Simulation summary

[DFT (PBEsol)] Co2Mo (Fd-3m): magnetic moment = 0.43 μ_B/atom
[HSE06@PBE] Hf3ZrO8 (P-4m2), -1.5% biaxial strain in the (100) plane, other dimensions held: calculated E_g^dir = 6.337 eV
[CHGNet 0.3.0 (machine-learned potential)] CuPt-type GaInP2: volume = 23.1 Å³/atom
[PET-OMat-S (machine-learned potential)] TiTaMo2 (P4/mmm) (remark: without LO-TO splitting): top zone-centre optical mode = 268 cm-1
[DFT (PBE)] GaBiSeTe2, 2D slab: calculated E_g^dir = 1.081 eV
[revPBE] CuGaO2 (P3m1): magnetic moment = 0.01 μ_B/atom
[DFT (PBEsol)] Al2Ga2N3As (Pm): enthalpy of formation = -0.61 eV per atom
[DFT (PBE)] Sn2CuCo (P-3m1): mean density of states in a window of roughly ±0.2 eV centred on E_F = 0.623 states/eV per atom, mean Fermi speed = 5.543 10⁵ m/s
[HSE06@PBE] SnGeSb4Te8 (Cm) (remark: doubtful: the k-points may have missed a band edge, or a crossing of bands): calculated E_g^dir = 0.216 eV
[DFT-LDA] VScH2 (Pmmm): mean density of states in a window of roughly ±0.2 eV centred on E_F = 0.612 states/eV per atom
[DFT (PBEsol)] Fe3GaB (Pm-3m), on the lattice of Fe3GaN (remark: doubtful): magnetic moment = 0.81 μ_B/atom
[WC] Pd4GeSi (P-6): calculated VBM–CBM gap = 0.00 eV